DFT results

According to PBEsol, Ba-alloyed SrTiO3 perovskite with 4 Ba on the Sr sublattice per 8 formula units (one quasi-random cell, (001) film at -2% biaxial strain, space group P42mc) (remark: not checked against measurements; for one orientation of the dopants) has a lowest zone-center optical phonon (40-atom cell, no LO-TO splitting) of 91 cm-1 and a highest zone-center optical phonon (40-atom cell, no LO-TO splitting) of 820 cm-1.
According to PBEsol, the perovskite polymorph of BaTiO3 ((111)-oriented film, in-plane lattice constants fixed to those of SrRuO3, space group R3m) (remark: not checked against measurements) has a lowest zone-center optical phonon (20-atom cell, no LO-TO splitting) of 105 cm-1 and a highest zone-center optical phonon (20-atom cell, no LO-TO splitting) of 791 cm-1.
At the PBEsol level, aluminum-doped TiO2 anatase (2 Al in place of titanium and 1 vacant oxygen site in 8 formula units) (lowest arrangement found, (101) film at -2% biaxial strain, space group P-1) (remark: not checked against measurements; the anatase cell is partly reconstructed; functionals give different space groups; for one orientation of the dopants) shows a lowest zone-center optical phonon (23-atom cell, no LO-TO splitting) of 56 cm-1 and a highest zone-center optical phonon (23-atom cell, no LO-TO splitting) of 935 cm-1.
At the PBEsol level, SrTiO3 (perovskite, 8 f.u. cell, 2 La in place of Sr, 2 Al in place of Ti) (space group Cm, single quasi-random configuration, relaxed stress-free cell) (remark: not checked against measurements) shows a lowest zone-center optical phonon (40-atom cell, no LO-TO splitting) of 64 cm-1 and a highest zone-center optical phonon (40-atom cell, no LO-TO splitting) of 808 cm-1.
At the PBEsol level, Ga/Mo co-substituted rutile TiO2 (2 Ga and 1 Mo per 8 f.u., each replacing one Ti) (most stable configuration found, fully relaxed cell, orthorhombic Imm2) (remark: not checked against measurements) shows a lowest zone-center optical phonon (24-atom cell, no LO-TO splitting) of 44 cm-1 and a highest zone-center optical phonon (24-atom cell, no LO-TO splitting) of 847 cm-1.
At the PBEsol level, C-alloyed SrTiO3 perovskite with 1 C on the Ti sublattice per 4 formula units (P1 symmetry, relaxed to zero stress) (remark: not checked against measurements) shows a lowest zone-center optical phonon (20-atom cell, no LO-TO splitting) of 58 cm-1 and a highest zone-center optical phonon (20-atom cell, no LO-TO splitting) of 1415 cm-1.
At the PBEsol level, rock-salt MgO with 1 Be for Mg in 16 formula units ((001) film at -1% biaxial strain, space group Cm) (remark: not checked against measurements) shows a lowest zone-center optical phonon (32-atom cell, no LO-TO splitting) of 188 cm-1 and a highest zone-center optical phonon (32-atom cell, no LO-TO splitting) of 680 cm-1.
At the PBEsol level, anatase GeO2 (stress-free, space group I41/amd) (remark: not checked against measurements) shows a lowest zone-center optical phonon (24-atom cell, no LO-TO splitting) of 94 cm-1 and a highest zone-center optical phonon (24-atom cell, no LO-TO splitting) of 794 cm-1.
According to PBEsol, the perovskite polymorph of SrHfO3 ((110) film, +2% biaxial epitaxial strain, Pnma) (remark: not checked against measurements) has a lowest zone-center optical phonon (20-atom cell, no LO-TO splitting) of 87 cm-1 and a highest zone-center optical phonon (20-atom cell, no LO-TO splitting) of 787 cm-1.
According to PBEsol, a perovskite-type SrTiO3/SrHfO3 superlattice with (111) interfaces (sublayers of 1 and 3 cation planes, respectively, stress-free P21/c structure) (remark: not checked against measurements) has a lowest zone-center optical phonon (40-atom cell, no LO-TO splitting) of 72 cm-1 and a highest zone-center optical phonon (40-atom cell, no LO-TO splitting) of 822 cm-1.
According to PBEsol, Ba-alloyed RP Sr3Ti2O7 (1 Sr → Ba per 2 f.u.) (stress-free, space group Cmmm) (remark: not checked against measurements) has a lowest zone-center optical phonon (24-atom cell, no LO-TO splitting) of 77 cm-1 and a highest zone-center optical phonon (24-atom cell, no LO-TO splitting) of 790 cm-1.
According to PBEsol, rutile-phase TiO2 ((100) film retaining 25% of the pseudomorphic strain on MoO2, C2 structure) (remark: not checked against measurements; its symmetry isn't settled) has a lowest zone-center optical phonon (24-atom cell, no LO-TO splitting) of 11 cm-1 and a highest zone-center optical phonon (24-atom cell, no LO-TO splitting) of 794 cm-1.
At the PBEsol level, rutile TiO2 with 2 Ti replaced by Al and 1 oxygen vacancy in a supercell of 16 formula units ((001) epilayer, -1% biaxial strain, most stable atomic arrangement identified, sp. gr. Cm) (remark: not checked against measurements; the rutile cell can't hold a distortion that may lower it) shows a lowest zone-center optical phonon (47-atom cell, no LO-TO splitting) of 43 cm-1 and a highest zone-center optical phonon (47-atom cell, no LO-TO splitting) of 892 cm-1.
According to PBEsol, the 8-formula-unit anatase TiO2 cell containing 2 Pb_Ti and 2 oxygen vacancies (V_O) (most stable ordering identified (P-1), optimized at zero stress) (remark: not checked against measurements; the anatase cell is probably only metastable) has a lowest zone-center optical phonon (22-atom cell, no LO-TO splitting) of 41 cm-1 and a highest zone-center optical phonon (22-atom cell, no LO-TO splitting) of 896 cm-1.
According to PBEsol, Ca-alloyed BaTiO3 perovskite with 1 Ca on the Ba sublattice per 8 formula units (stress-free, space group Cm) (remark: not checked against measurements; functionals give different space groups) has a lowest zone-center optical phonon (40-atom cell, no LO-TO splitting) of 78 cm-1 and a highest zone-center optical phonon (40-atom cell, no LO-TO splitting) of 781 cm-1.
At the PBEsol level, the perovskite polymorph of LaScO3 ((111) film, -2% epitaxial strain, P21/c structure) (remark: not checked against measurements) shows a lowest zone-center optical phonon (20-atom cell, no LO-TO splitting) of 93 cm-1 and a highest zone-center optical phonon (20-atom cell, no LO-TO splitting) of 681 cm-1.
At the PBEsol level, perovskite BaZrO3 ((001) film at -3% biaxial strain, space group I4/mcm) (remark: not checked against measurements) shows a lowest zone-center optical phonon (20-atom cell, no LO-TO splitting) of 84 cm-1 and a highest zone-center optical phonon (20-atom cell, no LO-TO splitting) of 818 cm-1.
At the PBEsol level, perovskite SrTiO3 with 3 Ba for Sr in 4 formula units (lowest arrangement found, (110) film clamped to the lattice of SrRuO3, space group Pmm2) (remark: not checked against measurements; for one orientation of the dopants) shows a lowest zone-center optical phonon (20-atom cell, no LO-TO splitting) of 99 cm-1 and a highest zone-center optical phonon (20-atom cell, no LO-TO splitting) of 800 cm-1.
According to PBEsol, anatase TiO2:Ge (3 Ge_Ti per 8 f.u.) (one SQS realization, zero-stress geometry, s.g. P2) (remark: not checked against measurements) has a lowest zone-center optical phonon (24-atom cell, no LO-TO splitting) of 72 cm-1 and a highest zone-center optical phonon (24-atom cell, no LO-TO splitting) of 805 cm-1.
According to PBEsol, a rocksalt MgO/BeO (001) superlattice (sublayers of 2 and 2 cation planes, respectively, stress-free P4/nmm structure) (remark: not checked against measurements; the rock-salt cell is probably only metastable; the structure is a saddle, not a minimum; a negative frequency is imaginary) has a lowest zone-center optical phonon (16-atom cell, no LO-TO splitting) of -440 cm-1 and a highest zone-center optical phonon (16-atom cell, no LO-TO splitting) of 910 cm-1.
At the PBEsol level, MgO in the rock-salt structure with Be occupying 3 of the 16 Mg sites in the cell (stress-free Cm structure, most stable atomic arrangement found) (remark: not checked against measurements) shows a lowest zone-center optical phonon (32-atom cell, no LO-TO splitting) of 183 cm-1 and a highest zone-center optical phonon (32-atom cell, no LO-TO splitting) of 899 cm-1.
At the PBEsol level, the perovskite polymorph of CaZrO3 ((110) film, +2% biaxial epitaxial strain, Pnma) (remark: not checked against measurements) shows a lowest zone-center optical phonon (20-atom cell, no LO-TO splitting) of 75 cm-1 and a highest zone-center optical phonon (20-atom cell, no LO-TO splitting) of 751 cm-1.
At the PBEsol level, anatase TiO2 co-doped with 1 Al and 1 V on Ti sites per 8 formula units (most stable configuration found, fully relaxed cell, P2 symmetry) (remark: not checked against measurements) shows a lowest zone-center optical phonon (24-atom cell, no LO-TO splitting) of 39 cm-1 and a highest zone-center optical phonon (24-atom cell, no LO-TO splitting) of 823 cm-1.
According to PBEsol, perovskite SrTiO3 with 1 V_Ti + 2 V_O per 8 f.u. (most stable configuration found, fully relaxed cell, P1 symmetry) (remark: not checked against measurements) has a lowest zone-center optical phonon (37-atom cell, no LO-TO splitting) of 41 cm-1 and a highest zone-center optical phonon (37-atom cell, no LO-TO splitting) of 856 cm-1.
According to PBEsol, Ca-alloyed SrZrO3 perovskite with 6 Ca on the Sr sublattice per 8 formula units (single SQS, zero stress, space group P21/m) (remark: not checked against measurements) has a lowest zone-center optical phonon (40-atom cell, no LO-TO splitting) of 53 cm-1 and a highest zone-center optical phonon (40-atom cell, no LO-TO splitting) of 763 cm-1.
According to PBEsol, rutile TiO2 with 2 Ti replaced by Al and 1 oxygen vacancy in a supercell of 8 formula units (lowest arrangement found, (101) film strained 50% of the way to the lattice of RuO2, space group P1) (remark: not checked against measurements) has a lowest zone-center optical phonon (23-atom cell, no LO-TO splitting) of 92 cm-1 and a highest zone-center optical phonon (23-atom cell, no LO-TO splitting) of 853 cm-1.
At the PBEsol level, TiO2 (anatase) ((101) film, +1% epitaxial strain, C2/m structure) (remark: not checked against measurements) shows a lowest zone-center optical phonon (24-atom cell, no LO-TO splitting) of 63 cm-1 and a highest zone-center optical phonon (24-atom cell, no LO-TO splitting) of 798 cm-1.
According to PBEsol, a rutile cell of 16 TiO2 formula units with 1 Ti replaced with Y and 1 H inserted interstitially (most stable configuration found, fully relaxed cell, P1 symmetry) (remark: not checked against measurements; the rutile cell can't hold a distortion that may lower it) has a lowest zone-center optical phonon (49-atom cell, no LO-TO splitting) of 42 cm-1 and a highest zone-center optical phonon (49-atom cell, no LO-TO splitting) of 3241 cm-1.
According to PBEsol, perovskite SrTiO3 with 1 Ba for Sr in 4 formula units ((111) film clamped to the lattice of SrRuO3, space group Pm) (remark: not checked against measurements; for one orientation of the dopants) has a lowest zone-center optical phonon (20-atom cell, no LO-TO splitting) of 40 cm-1 and a highest zone-center optical phonon (20-atom cell, no LO-TO splitting) of 820 cm-1.
According to PBEsol, rutile TiO2 with 2 Ti replaced by La and 1 oxygen vacancy in a supercell of 8 formula units (film orientation: (001), biaxial strain: -2%, space group: P1, configuration: lowest in energy found) (remark: not checked against measurements; the rutile cell is partly reconstructed) has a lowest zone-center optical phonon (23-atom cell, no LO-TO splitting) of 83 cm-1 and a highest zone-center optical phonon (23-atom cell, no LO-TO splitting) of 837 cm-1.
According to PBEsol, RP-phase Sr4Ti3O10 ((001) film at +3% biaxial strain, space group Aea2) (remark: not checked against measurements; the Ruddlesden-Popper cell can't hold tilts that may lower it) has a lowest zone-center optical phonon (34-atom cell, no LO-TO splitting) of 63 cm-1 and a highest zone-center optical phonon (34-atom cell, no LO-TO splitting) of 788 cm-1.
At the PBEsol level, rutile TiO2 with 1 Ba for Ti and 2 F for O in 16 formula units (lowest arrangement found, stress-free, space group P1) (remark: not checked against measurements; the rutile cell is partly reconstructed; the rutile cell can't hold a distortion that may lower it) shows a lowest zone-center optical phonon (48-atom cell, no LO-TO splitting) of 54 cm-1 and a highest zone-center optical phonon (48-atom cell, no LO-TO splitting) of 843 cm-1.